{"formula": "tetragonal TiThO4", "sg": "I41/a", "xc": "r2SCAN+rVV10", "elastic shear modulus [GPa]": 40, "modulus of elasticity [GPa]": 111}